{"formula": "silver aluminum selenide (AgAl5Se8)", "sg": "No. 216", "case": "(001) biaxial strain, ε = -3%", "xc": "MACE-MPA-0+D3(BJ) (machine-learned potential)", "energy relative to the unstrained cell [meV/atom]": 6.006, "mean in-plane stress, positive in tension [GPa]": -1.583}
{"formula": "zirconium titanium nitride (ZrTi4N5)", "sg": "No. 87", "case": "+2.4% [100] uniaxial strain, lateral dimensions fixed", "xc": "PET-MAD-S 1.6 (machine-learned potential)", "energy relative to the unstrained cell [meV/atom]": 7.990, "uniaxial stress, positive in tension [GPa]": 10.32}